First-principles data

Q: What does r²SCAN-L give for ordered SnS0.25Se1.75 (Cm, #8) (remark: doubtful)?
A: The directional harmonic mean hole mass ⟨1/m_h*⟩⁻¹ is 1.007 mₑ.

Task: estimate the DFT-PBEsol result for KSnF3 (R-3).
Answer: directional harmonic mean hole mass ⟨1/m_h*⟩⁻¹ 2.467 mₑ, G_Hill 7.86 GPa, E_VRH 20.57 GPa, elastic stiffness coefficient c11 34.75 GPa and elastic stiffness coefficient c12 19.91 GPa

Task: estimate the PBEsol+U result for Ti2PbSnO6 (I4mm, #107) (remark: doubtful: it relaxed to a cell whose proportions differ from the given one's by over 8%).
Answer: directional harmonic mean hole mass ⟨1/m_h*⟩⁻¹ 0.541 mₑ

Q: What does DFT-PBEsol give for HgCd3Zn2S4Se2 (P1, #1)?
A: The directional harmonic mean hole mass ⟨1/m_h*⟩⁻¹ is 0.228 mₑ and the mixing energy relative to Cd3Hg3S4Se2 and Zn3Cd3S4Se2 in the P1 structure is -4.314 meV per atom.